Calculated properties

Crystal	Symmetry	System	Method	Surface energy [J m⁻²]
tetragonal NbW$_4$	I4/mmm, no. 139	(110) surface, 4.5 Å thin film	DFT-r2SCAN	3.22